Calculated properties

According to G0W0@ωB97X-D3(BJ)//ωB97X-D3(BJ), gaseous MoOF2 (name: difluorooxomolybdenum) (remark: not checked against measurements) has a binding energy of occupied level 7 (counted from the highest, with levels of like energy grouped) of 15.0 eV, a binding energy of occupied level 8 (counted from the highest, with levels of like energy grouped) of 15.2 eV, a binding energy of occupied level 9 (counted from the highest, with levels of like energy grouped) of 15.8 eV, a binding energy of occupied level 10 (counted from the highest, with levels of like energy grouped) of 16.1 eV, a binding energy of occupied level 11 (counted from the highest, with levels of like energy grouped) of 16.4 eV and a binding energy of occupied level 12 (counted from the highest, with levels of like energy grouped) of 16.7 eV. According to G0W0@ωB97X-D3(BJ)//ωB97X-D3(BJ), gaseous GeCl3(hfac) (name: trichloro(hexafluoroacetylacetonato)germane) has a binding energy of occupied level 7 (counted from the highest, with levels of like energy grouped) of 13.0 eV, a binding energy of occupied level 8 (counted from the highest, with levels of like energy grouped) of 13.3 eV, a binding energy of occupied level 9 (counted from the highest, with levels of like energy grouped) of 14.6 eV, a binding energy of occupied level 10 (counted from the highest, with levels of like energy grouped) of 15.3 eV, a binding energy of occupied level 11 (counted from the highest, with levels of like energy grouped) of 15.4 eV and a binding energy of occupied level 12 (counted from the highest, with levels of like energy grouped) of 15.6 eV.